- O vacancy near the interface of an amorphous HfO2 layer on a WS2 monolayer, 1.1 Å into the amorphous HfO2 from interface 1, total charge +2, reaction: H in the O vacancy + H on a nearby anion → the vacancy + H2: HISS (remark: one path at one site in one model; may include a change elsewhere in the stack; the reactants have a lower arrangement; not checked against measurements) activation barrier in the forward direction 1.25 eV, reaction energy, ΔE -0.02 eV
- reaction MoI4(g) + 2 H2O(g) → Mo(s) + O2(g) + 4 HI(g): CCSD(T) with measured sublimation enthalpies change in enthalpy on reaction, ΔH, at 298 K 5.14 eV
- reaction Ti(cyclo[CCHCHCHCH])(Cp)* → Ti(Cp)* + cyclo[CCHCHCHCH]* on Si-terminated C49-TiSi2(021) (axes a < c < b): rev-vdW-DF2 (remark: this method puts whole depositions too far uphill) ΔE of reaction with adsorbates at infinite separation 0.23 eV
- a-InGaZnO4, In atom (neighbours O at 2.10, 2.10, 2.12, 2.15 and 2.18 Å; nearest metal In at 3.19 Å; 4.06 Å from the defect) at interstitial H (charge 0; as H on metal; nearest metals Zn at 2.0 Å, Ga at 2.5 Å, Zn at 2.6 Å, Ga at 2.8 Å and Ga at 3.2 Å): HSE06 on r2SCAN geometries (remark: a learned potential made the glass; the structure isn't a minimum in HSE06; this form is never the stable one in HSE06) integrated s spin density within the atom's PAW sphere 0.002 electrons, p component of the local spin magnetization in the PAW sphere 0.004 electrons, net spin of d character in the atom's projector augmented-wave sphere 0.003 electrons
- a-C:H with 36 at.% H (modeled as C96H54), reaction C=C + H2O → C(OH)-CH of one molecule with one C=C bond, at one 1.34 Å bond picked for a low transition state, with the attacked C bonded to 3 C, and the double bond's other C to 1 H and 2 C at angles of 116° and 128° to the bond: r2SCAN on r2SCAN+rVV10 geometries (remark: the same calculation in r2SCAN+rVV10 missed its lab check on reaction energies; the glass is a bond-switching model) energy change on reaction, starting from the free gas and the gas-free glass (negative when favoured) -0.35 eV
- gaseous CF2Br2, name: dibromodifluoromethane: B2GP-PLYP-D3(BJ)//ωB97X-D3(BJ) ionisation energy (vertical) 10.90 eV, adiabatic ionisation energy 10.56 eV
- the gas-phase abstraction Ru(PhEt)(chd) + OH → Ru(cyclo[CH2CHCHCHCHCH])(PhEt) + H2O, PhEt: ethylbenzene, chd: 1,3-cyclohexadiene: ωB97X-D3(BJ) ΔrS(298 K, 1 bar) 17.9 J/(mol K), ΔZPE_rxn -3.4 kJ/mol
- (001)-oriented monoclinic HfO2 between (001)-oriented TaN electrodes, Ta atom (bonded to 2 O at 2.07 to 2.11 Å, 4 N at 2.12 to 2.52 Å and 1 Ta at 2.78 Å; bonded to the added O; in the electrode's outer plane) at O on N's site (in the electrode's outer plane) in a stack: LAK ΔSCF on r2SCAN geometries (remark: atoms' shifts narrowly missed their lab check; one small model of the interface; the stack has a lower, rebuilt form) ΔEB(Ta 4f) relative to TaF5 vapor (solid referred to the Fermi level, vapor to the vacuum level) -11.24 eV, Ta 4f CLS vs. the average BE in the defect-free electrode interior 0.63 eV
- aluminum-doped HfO2 in the polar Pca2_1 phase, Al on 12.5% of cation sites with compensating V_O on 3.12% of O sites, one Hf28Al4O62 quasi-random supercell as a single-domain (001) film, equibiaxial strain of 0%, Voigt axes set with 1 on the long axis and 3 on the polarization vector counted from the fluorite structure: DFT-LDA (remark: not checked against measurements; a more distorted form of the stress-free polar phase is lower) e33 -2.00 C/m2, e31 -1.43 C/m2, e32 -1.43 C/m2, e15 -0.04 C/m2, e24 0.60 C/m2
- capture of a free electron by vapor-phase HCNH with dissociation to NH⁻ + CH, parent molecule: iminomethyl radical: CCSD(T)//ωB97X-D3(BJ) (remark: not checked against measurements) minimum energy thermochemically required for the reaction at 0 K 6.58 eV
- indium zinc oxide (amorphous, 1 In per 1 Zn), In atom (bonded to 5 O; to 4 O without the defect; 3.92 Å from the defect) at an O vacancy (charge 0; the missing O was bonded to 2 In and 1 Zn; nearest metals In at 1.7 Å, Zn at 2.0 Å, In at 2.2 Å, In at 3.1 Å and Zn at 3.8 Å): r2SCAN meta-GGA (remark: such values missed their lab check, which had only other elements; a learned potential made the glass) QCC C_Q for In-115 -226 MHz, quadrupolar asymmetry parameter ηQ 0.42
- sulfur–vanadium neutral-atom pair in isolation, zero of energy at infinitely separated atoms, lowest electronic state obtained: scalar-relativistic CCSD(T) (remark: not checked against measurements; less sure, as one determinant describes the pair poorly) E_int at R = 1.1 Å 42.01 eV, E_int at R = 1.2 Å 26.53 eV